At the r²SCAN + spin-orbit coupling level, B20 PtAl (space group P213) (remark: not checked against measurements) shows a ballistic conductance per area (across the (001) plane) of 0.188 ×10¹⁵ S/m², a ballistic conductance per area (across the (110) plane) of 0.190 ×10¹⁵ S/m², a ballistic conductance per area (across the (111) plane) of 0.194 ×10¹⁵ S/m² and a ballistic conductance per area (mean over all planes) of 0.191 ×10¹⁵ S/m².
According to LAK, cubic Ag2InY (space group Fm-3m) (r2SCAN lattice parameters and atomic positions) has a ballistic conductance per area (across the (001) plane) of 0.402 ×10¹⁵ S/m², a ballistic conductance per area (across the (110) plane) of 0.406 ×10¹⁵ S/m² and a ballistic conductance per area (across the (111) plane) of 0.433 ×10¹⁵ S/m².
At the r²SCAN + spin-orbit coupling level, A15 Nb3Os (r2SCAN lattice parameters and atomic positions) shows a ballistic conductance per area (across the (001) plane) of 0.620 ×10¹⁵ S/m², a ballistic conductance per area (across the (110) plane) of 0.675 ×10¹⁵ S/m² and a ballistic conductance per area (across the (111) plane) of 0.710 ×10¹⁵ S/m².
At the LAK level, orthorhombic BRe3 (space group Cmcm) (r2SCAN cell and atomic positions, with b > c > a) shows a ballistic conductance per area (across the (111) plane) of 0.906 ×10¹⁵ S/m².
At the DFT (PBEsol) level, orthorhombic RuSiY (space group Pnma) (r²SCAN geometry, b < a < c setting) shows a ballistic conductance per area (across the (001) plane) of 0.445 ×10¹⁵ S/m², a ballistic conductance per area (across the (100) plane) of 0.319 ×10¹⁵ S/m², a ballistic conductance per area (across the (010) plane) of 0.554 ×10¹⁵ S/m², a ballistic conductance per area (across the (110) plane) of 0.498 ×10¹⁵ S/m², a ballistic conductance per area (across the (101) plane) of 0.383 ×10¹⁵ S/m² and a ballistic conductance per area (across the (011) plane) of 0.528 ×10¹⁵ S/m².
According to LAK, TaNi2Te2 (space group Pnma) (r2SCAN structure, axes b < a < c) (remark: without dispersion, so weakly bound layers or chains may lie too far apart) has a ballistic conductance per area (across the (111) plane) of 0.403 ×10¹⁵ S/m².
At the HSE06 hybrid DFT level, Hf2Rh (space group Fd-3m) (r2SCAN structure) shows a ballistic conductance per area (across the (001) plane) of 0.311 ×10¹⁵ S/m², a ballistic conductance per area (across the (110) plane) of 0.336 ×10¹⁵ S/m² and a ballistic conductance per area (across the (111) plane) of 0.344 ×10¹⁵ S/m².
At the DFT (PBEsol) level, YRh2Si2 (space group I4/mmm) (r2SCAN structure) shows a ballistic conductance per area (across the (001) plane) of 0.595 ×10¹⁵ S/m², a ballistic conductance per area (across the (100) plane) of 0.437 ×10¹⁵ S/m², a ballistic conductance per area (across the (110) plane) of 0.425 ×10¹⁵ S/m², a ballistic conductance per area (across the (101) plane) of 0.462 ×10¹⁵ S/m² and a ballistic conductance per area (across the (111) plane) of 0.449 ×10¹⁵ S/m².